* RbLiN₆ (I4/mcm): DFT-r2SCAN heat of formation -0.16 eV per atom
* ZrHf₃O₈ (P1): DFT-r2SCAN heat of formation -3.79 eV per atom
* Cs₅I₄Cl (R-3m): DFT-PBE heat of formation -1.65 eV per atom
* Ca₃BN₃ (P4/mmm): DFT-PBE heat of formation -1.07 eV per atom